Computed values

trigonal V3HfC2N2 in P3m1 (cell parameters taken from HfTa3C2N2) was studied in LDA, where its density of states within about 0.2 eV of the Fermi level equals 0.895 states/eV per atom, its spin polarisation near the Fermi level equals 8.81 % and its largest spin moment on one atom equals 0.361 μB.

WMo3Se4Te4 in P3m1 was studied in LDA, where its formation energy equals -0.5 eV per atom.

Within r²SCAN, orthorhombic PtRh3 intermetallic in Cmmm is found to have a formation energy of 0.0 eV per atom.

tetragonal TaAg intermetallic in P4/mmm was studied in PET-OMat-S (machine-learned potential), where its volume equals 18 Å³ per atom.

Within LDA, trigonal LaCsS2O8 in P-3m1 is found to have an electron effective mass of 1.03 electron masses.

tetragonal Ti3WAu2 intermetallic in P4/mmm was studied in PBEsol+SOC (remark: doubtful), where its magnetic moment equals 0.2 μB per atom.

Within GAM, Ca4N2ClI in R-3m (-1.2% biaxial strain in the (11-20) plane) is found to have a volume of 21 Å³ per atom.

Within WC, monoclinic ordered Sc0.5Al0.5N in C2/m is found to have a volume of 10 Å³ per atom.

Within r²SCAN+D3(BJ), FrLuO2 in P63/mmc is found to have a static dielectric constant of 19.

Within GGA-PBEsol, rhombohedral Ru2Pt intermetallic in R32 is found to have a computed band gap of 0.0 eV.

Within r²SCAN+D3(BJ), trigonal Zr3S5Te in P3m1 (+1.5% [11-20] uniaxial strain) is found to have a computed band gap of 0.0 eV.

Ba2PdPtGe6 in Amm2 was studied in r²SCAN, where its formation energy equals -0.6 eV per atom.

MgHg3SeTe2S in Pm was studied in PET-OMat-S (machine-learned potential), where its bulk modulus equals 37 GPa.

Within HSEsol, cubic Co2GaGe (cobalt gallium germanide) in Fm-3m (biaxially strained by +1.5% in the (001) plane) is found to have a computed band gap of 0.0 eV.

Within HSE, orthorhombic SrPb4Se5 (strontium lead selenide) in Immm is found to have a bulk modulus of 49 GPa.

SnBi2S2Te2 in R3m was studied in HSE, where its computed smallest direct gap equals 0.250 eV.